| Compound | Case | Functional | Remark | Result |
|---|---|---|---|---|
| layered Ruddlesden-Popper perovskite Ca3Hf2O7 | (001) film at -2% biaxial strain, space group Cmc21 | DD-PBE0 on r2SCAN+rVV10 geometries | not checked against measurements | calculated band gap 6.85 eV |
| B-doped layered hexagonal Ga0.75Sc0.25N (8.33% of cation sites, layers held flat) | fully relaxed, single Ga32Sc12B4N48 SQS | r2SCAN | the same calculation in HSE06 missed its lab check | calculated band gap (counting any defect levels) 1.94 eV |
| rutile TiO2/ZrO2 (001) superlattice | 7 and 1 cation planes in turn, stress-free, space group Pmna | HSE06 on r2SCAN+rVV10 geometries | not checked against measurements | calculated band gap 3.54 eV |
| monoclinic (P21/c) HfO2 with Ca on 3.12% of the cation sites and compensating vacancies on 1.56% of the O sites | clamped to the polar phase's (001) plane at +2% biaxial strain, in its own lowest orientation, one quasi-random Hf31CaO63 cell | LDA | not checked against measurements | calculated band gap (counting any defect levels) 3.75 eV |
| LaInO3 with the ilmenite structure | fully optimized at 0 GPa, R-3 space group | HSE06 on r2SCAN+rVV10 geometries | not checked against measurements; the ilmenite-type cell's phonons weren't tested | calculated band gap 4.57 eV |
| 180° domain wall on the (31-40) plane in wurtzite AlN | array of kinks spaced 3.5 cells apart on an IDB*, wall moves as the kinks move, -1% equibiaxial strain in the (0001) plane | HSE06 on r2SCAN+rVV10 geometries | not checked against measurements; small changes of the gap are unreliable | calculated band gap (of a single domain, on the supercell's k-mesh) 5.85 eV; calculated band gap (with the walls, on the supercell's k-mesh) 5.72 eV; valence band edge relative to a single domain's 0.10 eV; conduction band edge relative to a single domain's -0.02 eV |
| Gd/Ta co-substituted anatase TiO2 with 1 Gd and 1 Ta on the Ti sublattice per 8 f.u. | stress-free P1 structure, lowest-energy arrangement identified | HSE06 on r2SCAN+rVV10 geometries | not checked against measurements; 4f levels left out | calculated band gap 3.67 eV |
| rutile TiO2 with 1 In for Ti and 1 Cl for O in 8 formula units | lowest arrangement found, stress-free, space group Cm | HSE06 on r2SCAN+rVV10 geometries | not checked against measurements | calculated band gap 3.57 eV |
| AlN (wurtzite), Li content 12.5% and Si content 25% of cation sites | fully relaxed, single Al30Si12Li6N48 SQS | PBEsol | the same calculation in HSE06 missed its lab check | calculated band gap (counting any defect levels) 2.34 eV |
| non-polar orthorhombic (Pbcn) HfO2 with uncompensated vacancies on 3.12% of the O sites | epitaxially constrained to the polar phase's 0% biaxially strained (001) plane, in its own most stable orientation, Hf32O62 cell | HSE06 on r2SCAN+rVV10 geometries | not checked against measurements | calculated band gap (counting any defect levels) 1.96 eV |
| monoclinic (P21/c) ZrO2 with Si on 3.12% of the cation sites and uncompensated vacancies on 3.12% of the O sites | stress-free, one quasi-random Zr31SiO62 cell | HSE06 | not checked against measurements | calculated band gap (counting any defect levels) 1.63 eV |
| the 180° domain wall on (110) in tetragonal BaTiO3 | at -0.5% biaxial strain across the polar axis | r2SCAN+rVV10 | not checked against measurements | calculated band gap (of a single domain, on the supercell's k-mesh) 2.29 eV; calculated band gap (with the walls, on the supercell's k-mesh) 2.37 eV; valence band edge relative to a single domain's -0.01 eV; conduction band edge relative to a single domain's 0.06 eV |
| AlN (wurtzite), Be content 8.33% and Ti content 8.33% of cation sites | fully relaxed, single Al40Be4Ti4N48 SQS | HSE06 | this method missed its lab check | calculated band gap (counting any defect levels) 3.38 eV |
| Be-alloyed rock-salt MgO containing 4 Be in place of Mg per 16 formula units | one quasirandom arrangement, vanishing stress tensor, sp. gr. P1 | DD-PBE0 on r2SCAN+rVV10 geometries | not checked against measurements | calculated band gap 7.90 eV |
| germanium-doped tetragonal ZrO2 (P42/nmc) with 6.25% of cation sites taken by Ge and 3.12% of O sites empty without charge compensation | fully relaxed, single Zr30Ge2O62 SQS | HSE06 | not checked against measurements; the tetragonal cell is distorted, and is tetragonal only on average | calculated band gap (counting any defect levels) 3.78 eV |
| La-substituted wurtzite GaN (8.33% cation-site substitution) | (0001) layer, -3% biaxial strain, one quasi-random Ga44La4N48 structure, lowest polarization-inversion path found with no constraint on the path, 48 formula units | HSE06 on r2SCAN+rVV10 geometries | - | calculated band gap (at the transition state) 2.74 eV |